Calculations on a surface Ta atom (bonded to 10 Ta, and to Cl of the adsorbate; 0.1 Å above the adsorbate-free surface's top heavy atom; one of 3 alike) beside the adsorbed product of the step SiH2Cl2 → SiH2Cl* + Cl* on clean Ta(110) (0.81 nm⁻² coverage) with r2SCAN+rVV10 (remark: the product may have lower forms) yield a shortest Ta–Ta bond length of 2.80 Å, a max. Ta-Ta bond distance of 3.43 Å and a surface–adsorbate Ta–Cl bond length of 2.53 Å.

Calculations on Bi 3-mer on Si(111) with a complete CH3 termination of one CH3 on every top Si atom (unreacted adsorbed state) with r2SCAN+rVV10 (remark: this method missed its lab check) yield a relative energy of the upright or heaped isomer with respect to the flat-lying isomer of 0.08 eV.

Calculations on the first intermediate in the aqueous cleavage of the Si-C bond of SiF3-CH2Cl (a cluster model of a low-k film, as made or after a plasma) by OH⁻ (3 further explicit waters, etchant at 1 mol/L, associative path; at this point: adduct) with B3LYP-D4/C-PCM yield an internuclear distance of the scissile Si–C bond to the leaving group of 1.898 Å, a Si–O bond distance (new bond) of 1.679 Å and a ∠(new ligand–central atom–leaving group) of 123 deg.

With rev-vdW-DF2, we obtain for an ordered monolayer of the carboxylic acid C11H5F17O2 (R-COOH → RCOO* + ½ H2, R = 1H,1H,2H,2H-perfluorodecyl) on clean Ag(111) (surface density 3.47 molecules per nm², 1 in each cell) (remark: not checked against measurements) a ΔE_rxn per molecule (vs uncoated surface + gas, negative if favourable) of -0.91 eV, an areal reaction energy ΔE/A (uncoated surface and gas as reference, ΔE < 0 favorable) of -3.2 eV/nm² and a φ (uncoated substrate) of 4.76 eV.